Calculated properties

crystal & symmetry & case & method & remark & result \\
\hline
Ba2 H2 Se1 & P-3m1 & - & BEEF-vdW & - & mean electron effective mass 0.69 m_e \\
La2PdCuGe2 & P-6m2 & - & DFT-PBEsol & doubtful: two programs disagree under PBEsol & resistivity times mean free path, ρλ (along c) 105.3 10⁻¹⁶ Ω m² \\
GeTa2C2Sn & I-4m2 & - & DFT-HSE06 & without LO-TO splitting & highest zone-center phonon frequency 700 cm-1 \\
PbGeSi6 & Cm & - & DFT-PBEsol & without LO-TO splitting & highest zone-center phonon frequency 467 cm-1 \\
Ga2 S2 Te1 & I4_1md & -3% strain applied along the [100] axis & PET-OMAD-S (machine-learned potential) & - & energy relative to the unstrained cell 3.612 meV/atom; uniaxial stress, positive in tension -1.230 GPa \\
YAlF6 & Fm-3m & - & DFT-PBEsol & doubtful & hole mass (harmonic mean over directions) 3.779 m_e \\
Ga4 In1 Sb5 & Imm2 & - & DFT-r2SCAN & - & formation energy -0.2 eV/atom \\
Mg1 Sc2 Se4 & I-42m & - & DFT-PBEsol & without LO-TO splitting & highest zone-center phonon frequency 297 cm-1 \\
Ga2 Hf2 Mo1 V1 & P-4m2 & - & DFT-HSE06 & - & lowest optical phonon at the zone centre (negative if imaginary) 96.26 cm⁻¹ \\
ZrNb2W & P4/mmm & - & PET-OMat-S (machine-learned potential) & - & shear modulus (Hill average) 34.05 GPa; Young's modulus (Hill average) 94.55 GPa; elastic constant C11 234.2 GPa; elastic constant C12 124.1 GPa; elastic constant C13 98.00 GPa; elastic constant C33 181.3 GPa \\
ZrTiGe & I4/mmm & - & DFT-r2SCAN & - & phonon-limited resistivity at 300 K 44 μΩ cm \\
Cd1 Se2 Te3 Zn4 & R3m & -2% strain applied along the [1-100] axis & r2SCAN+D4 & - & energy relative to the unstrained cell 2.128 meV/atom; uniaxial stress, positive in tension -1.253 GPa \\
C2 Ta1 Ti3 & R-3m & - & MACE-MPA-0 (machine-learned potential) & - & elastic constant C44 24.35 GPa; Poisson's ratio (Hill average) 0.349; longitudinal speed of sound in a polycrystal 5.678 km/s; transverse speed of sound in a polycrystal 2.738 km/s; elastic Debye temperature 386.5 K \\
Ba2 O4 Sn1 & Pbam & - & r2SCAN+D3(BJ) & doubtful: it includes the strain energy of another functional's geometry & formation energy -2.5 eV/atom \\
Si1 W1 & P4/nmm & - & DFT-r2SCAN & - & calculated band gap 0.0 eV \\
O1 Ta1 & P4/nmm & +2.4% [001] uniaxial strain, lateral dimensions fixed & DFT-PBEsol & - & density of states within about 0.2 eV of the Fermi level 0.640 states/eV per atom; mean Fermi velocity 4.007 10⁵ m/s; energy relative to the unstrained cell 5.580 meV/atom; uniaxial stress, positive in tension 5.689 GPa \\